crystal; symmetry; case; functional; remark; dissociation barrier of adsorbed N2 (r2SCAN) [eV]; r2SCAN activation energy for N2 dissociation from the gas phase [eV]; final-state energy for N2 dissociation onto adjacent sites (r2SCAN) [eV]; r2SCAN transition-state energy for N2 dissociation [eV]
Ti5AlGeSi8; Amm2; (001) surface; r²SCAN; on the Si side of (001), next to Si and Ti; 1.62; 1.21; -2.42; 1.160